First-principles data

* rhombohedral Sc₄CoPd₂Zn(101̄0) slab in R3̄m, 6.6-Å-thick slab: AM05 calculated band gap 0.00 eV
* orthorhombic CuGe₂As₃(100) slab in Imm2, 4.0-Å-thick slab: HSE06 calculated band gap 0.97 eV
* tetragonal Ba₂SrMg(110) slab in P4mm, 9.0-Å-thick slab: PBEsol calculated band gap 0.00 eV
* CoPt2Pd in P4/mmm: HSE06 calculated band gap 0.00 eV
* tetragonal TaNb₆(100) slab in I4/mmm, 6.5-Å-thick slab: PBEsol calculated band gap 0.00 eV
* monoclinic RuCo₂Ni₂Al₅(112̄0) slab in Cm, 8.1-Å-thick slab: HSE06 calculated band gap 0.00 eV
* rhombohedral Nb₇Rh₆(101̄1) slab in R3̄m, 8.9-Å-thick slab: HSE06 calculated band gap 0.00 eV
* tetragonal CoCu₈ in I4/mmm: HSE12s calculated band gap 0.00 eV